Computed values

## monoclinic GaTcI4Cl3 in P21/m
r²SCAN+rVV10 results
net magnetic moment μ: 0.00 μ_B/atom

## Ca6HfO8 in Fm-3m
HSE06 results
net magnetic moment μ: 0.00 μ_B/atom

## monoclinic BeTiN2 in P21/c
r²SCANh results
net magnetic moment μ: 0.00 μ_B/atom

## monoclinic Na2CuPd2O4 in Cm
r2SCAN results
remark: the magnetic order is undecided
net magnetic moment μ: 0.11 μ_B/atom

## monoclinic RbBa2(N3)5 in P2/c
r2SCAN results
net magnetic moment μ: 0.00 μ_B/atom

## orthorhombic Ti4Co5Si2As2 in Cmm2
r2SCAN results
net magnetic moment μ: 0.10 μ_B/atom

## wurtzite-stannite Li2CdGeS4
PBE results
net magnetic moment μ: 0.00 μ_B/atom

## tetragonal BaAl2O4 (barium monoaluminate) in I-4
r2SCAN results
net magnetic moment μ: 0.00 μ_B/atom

## tetragonal Sc2Pt2Ge in P4/mbm
r2SCAN results
net magnetic moment μ: 0.00 μ_B/atom

## tetragonal LuNi4Al8 in I4/mmm
r2SCAN results
net magnetic moment μ: 0.00 μ_B/atom

## orthorhombic Mn3ReN4 in Cmcm
r2SCAN results
net magnetic moment μ: 0.00 μ_B/atom

## cubic MnSiF6 (manganese hexafluorosilicate) in Fm-3m
r2SCAN results
net magnetic moment μ: 0.00 μ_B/atom